1. Cu₃NiRu₅ in Imm2: r²SCAN volume 12.6 Å³/atom
2. Al₅NP₄ in Imm2: GGA-PBEsol volume 18.0 Å³/atom
3. AlCu₂GaO₄ in Imm2: SevenNet-l3i5 (machine-learned potential) volume 10.8 Å³/atom
4. Co₂Fe₄GeSi in P4̄m2: MACE-MPA-0 (machine-learned potential) volume 11.5 Å³/atom
5. Al₂LaNiRh in P4/nmm: GGA-PBEsol volume 17.7 Å³/atom
6. AlMo₅PtTi in Pmm2: HSE volume 15.2 Å³/atom
7. B4AlSb2PAs2 in Imm2: BEEF-vdW volume 17.1 Å³/atom
8. Ag₂SrTe₂ in I4/mmm: HSE volume 28.0 Å³/atom
9. Ge₄InNi₃Y₂ in P4̄m2: HSE volume 17.1 Å³/atom
10. Co₂Ge₃Hf₄Ni₂Si₅ in Cm: r²SCAN volume 14.4 Å³/atom
11. La₃Sn₄Y in Cm: GGA-PBEsol volume 29.9 Å³/atom
12. LuCuO2 in R-3m: MACE-MPA-0 (machine-learned potential) volume 14.7 Å³/atom
13. CuGaIn₂ in P4/mmm: r²SCAN volume 19.6 Å³/atom
14. InGa3ScAlN6 in R3: PET-OMat-S (machine-learned potential) volume 12.7 Å³/atom
15. NiPt₂Ti₃ in P2₁/m: MACE-MPA-0 (machine-learned potential) volume 15.3 Å³/atom
16. MoO₈Pb₃ in Immm: SevenNet-l3i5 (machine-learned potential) volume 14.7 Å³/atom